Computed values

formula, symmetry, system, theory, remark, ¹⁷⁷Hf Fermi contact hyperfine interaction [MHz], ¹⁷⁷Hf anisotropic hyperfine parameter b (A∥ = a + 2b) [MHz]
polar orthorhombic hafnium dioxide, Pca2_1, "vacancy–aluminum complex (V_O–Al_Hf), charge +2, spin 1/2, on the O site with 4 Hf at a mean 2.18 Å, about C1 symmetry, nucleus: Hf with 6 O at 2.00 to 2.20 Å, 3.24 Å from the atom with the most spin", HSE06, the electron may be partly the host's own; the isotropic part lacks core polarization, -4.07, -0.21